Computed values

WC [P-6m2], free-standing 1.54 nm diameter [2-1-10] nanowire, 52 atoms per repeat, as W26C26
functional: r2SCAN
remark: magnetic here, unlike the bulk, perhaps spuriously; functionals differ widely on its moments; its moments gain little, and may vanish with more k-points
density of states at the Fermi level: 0.271 states/(eV atom)

wurtzite Al0.67Sc0.33N containing 8.33 at.% lanthanum relative to total cations, (0001) thin film, in-plane biaxial strain 0%, one Al28Sc16La4N48 quasirandom supercell, homogeneous ferroelectric switching along the path through the planar h-BN-like configuration
functional: r²SCAN+rVV10
volume per cation site (at the transition state): 22.53 Å³
c/a ratio (at the transition state): 1.410
calculated band gap (at the transition state): 1.51 eV

adlayer of EtCp on Al-terminated RuAl(100), surface cell area 1.61 nm²
functional: r²SCAN+rVV10//rev-vdW-DF2
remark: not checked against measurements
mean formation energy per adsorbate (0.6 per nm², against CH4(g) and H2(g)): 6.75 eV
mean formation energy per adsorbate (1.2 per nm², against CH4(g) and H2(g)): 6.72 eV
mean formation energy per adsorbate (1.9 per nm², against CH4(g) and H2(g)): 6.70 eV
mean formation energy per adsorbate (2.5 per nm², against CH4(g) and H2(g)): 6.69 eV
mean formation energy per adsorbate (3.1 per nm², against CH4(g) and H2(g)): 6.91 eV
mean formation energy per adsorbate (4.3 per nm², against CH4(g) and H2(g)): 7.40 eV

amorphous InGaZnO4, O atom (bonded to 1 In, 1 Ga and 1 Zn; 3.55 Å from the defect) at interstitial H (charge -1; as H on metal; nearest metals In at 1.8 Å, In at 1.8 Å, Ga at 2.7 Å, Ga at 3.1 Å and In at 3.2 Å)
functional: LAK on r²SCAN geometries
remark: such values missed their lab check; a learned potential made the glass; usually not the lowest form at this charge
quadrupole coupling C_Q of ¹⁷O: 3.25 MHz

the reaction Al(Me-amd)Cl2* → AlCl2* + Me-amd* on Al-terminated θ-CuAl2(001), Me-amd: N,N'-dimethylacetamidinate
functional: optB88-vdW//rev-vdW-DF2
remark: the same calculation in rev-vdW-DF2 missed its lab check
activation barrier from the adsorbed reactant: 0.52 eV
energy of the transition state relative to the gas-phase reactant: -1.51 eV

OH- and H-passivated Si(100)-(2×1) with one of each on every dimer and the OH groups lined up on a single side of the row, aniline adsorbed, 1.18 nm² supercell, gas pressure 10 Pa
functional: transition-state theory on ωB97M-V//r²SCAN+rVV10
remark: not checked against measurements
log10 of the equilibrium fractional coverage by the intact molecule, ignoring reactions (250 °C): -6.9

subsurface N_i in TiSi2(111) (C54 phase, Si termination), axes a < b < c, the most weakly bound atom of an adsorbed layer of 4.4 N atoms/nm² (3 per cell), with the others left on the surface, most stable site 2.15 to 4.3 Å deep
functional: rev-vdW-DF2
remark: the clean surface is partly reconstructed
vibrational frequency of N in the fixed host (lowest of three modes): 338 cm⁻¹
vibrational frequency of N in the fixed host (middle of three modes): 494 cm⁻¹
vibrational frequency of N in the fixed host (highest of three modes): 681 cm⁻¹

fifth intermediate in the aqueous cleavage of the Si-N bond of Si(NH2)2-NH in the ring Si(NH2)2NH(SiH2NH) (a cluster model of silicon nitride) by water (helped by H3PO4), 3 further explicit waters, etchant at 1 mol/L, associative path; at this point: adduct
functional: ωB97M-V/SMD//B3LYP-D4
Si-N Wiberg bond order (bond to the leaving group): 0.40
intrinsic atomic orbital charge on the central Si: 1.76 e
intrinsic atomic orbital charge on the leaving N: -0.96 e
Si-O Wiberg bond order (new bond): 0.81

P21/c ZrO2 with 6.25% of the cations replaced by Al, charge-balanced by O vacancies at 1.56% site concentration, lattice-matched to the polar phase's (111) plane under +3% biaxial strain, own minimum-energy orientation, cation disorder from a single Zr30Al2O63 SQS
functional: LDA
remark: not checked against measurements
shortest edge of the pseudocubic cell: 4.942 Å
middle edge of the pseudocubic cell: 5.088 Å
longest edge of the pseudocubic cell: 5.282 Å

C [Fd-3m], Ga on C's site, net spin 1 μB at charge 0 and 0 μB at charge -1
functional: HISS
remark: such barriers missed their lab check, and real ones can be far lower
Marcus capture barrier (hole capture at charge -1): 0.73 eV

amorphous In-Ga-Zn oxide (In:Ga:Zn = 1:2:1), Ga atom (bonded to 4 O at 1.82 to 1.85 Å), defect-free, quenched sample 3
functional: HSE06 on r²SCAN geometries
remark: such values missed their lab check; a learned potential made the glass
quadrupole coupling C_Q of ⁷¹Ga: -12.8 MHz

pair of neutral Y and In atoms in vacuum, different orbitals for different spins, lowest state found
functional: scalar-relativistic r²SCAN
expectation value of S² (2.2 Å apart): 2.05
expectation value of S² (2.4 Å apart): 2.59
expectation value of S² (2.6 Å apart): 2.52